Computed values

Q: What does r2SCAN give for Zr interstitial in a-Si3N4 (q = +4, ensemble mean over amorphous models, lowest-energy site in each) (remark: this method missed its lab check; a learned potential made the glass; the guest binds to a flaw of the glass in some cells)?
A: The distance between Zr and the closest atom is 2.01 Å.